DFT results

r2SCAN meta-GGA run on Ag₂AlBO₄ [I4̄] finished: r.m.s. amplitude of thermal vibration of O along the c-axis at T = 298 K = 0.095 Å, O RMS displacement ⊥ c at 298 K = 0.086 Å
r2SCAN+rVV10 run on AsBa₂BiCa₂O [I4mm] finished: r.m.s. amplitude of thermal vibration of Ba along the c-axis at T = 298 K = 0.116 Å, Ba RMS displacement ⊥ c at 298 K = 0.103 Å, r.m.s. amplitude of thermal vibration of Ca along the c-axis at T = 298 K = 0.103 Å, Ca RMS displacement ⊥ c at 298 K = 0.094 Å, r.m.s. amplitude of thermal vibration of Bi along the c-axis at T = 298 K = 0.094 Å, Bi RMS displacement ⊥ c at 298 K = 0.091 Å
r2SCAN meta-GGA run on As₂CuMgO₇ [P2₁/c] finished: rms vibrational amplitude of As in the a direction at 298 K = 0.064 Å, As rms displacement from equilibrium along b, ⟨u_b²⟩^(1/2), at 298 K = 0.068 Å, r.m.s. amplitude of thermal vibration of As along the c-axis at T = 298 K = 0.071 Å, rms vibrational amplitude of O in the a direction at 298 K = 0.097 Å, O rms displacement from equilibrium along b, ⟨u_b²⟩^(1/2), at 298 K = 0.092 Å, r.m.s. amplitude of thermal vibration of O along the c-axis at T = 298 K = 0.114 Å
r2SCAN meta-GGA run on GeMgSr [Pnma] finished: rms vibrational amplitude of Ge in the a direction at 298 K = 0.093 Å, Ge rms displacement from equilibrium along b, ⟨u_b²⟩^(1/2), at 298 K = 0.086 Å, r.m.s. amplitude of thermal vibration of Ge along the c-axis at T = 298 K = 0.101 Å